Calculated properties

optB88-vdW predicts that the tantalum tungsten nitride Ta3W3N4 (P4mm) (+2.25% uniaxial strain along [001]) (remark: doubtful) has a strain-induced change in total energy of 7.308 meV atom⁻¹.
DFT-r2SCAN predicts that the tin germanide SnGe (P6_3mc) has a mean atomic volume of 29 Å^3/atom.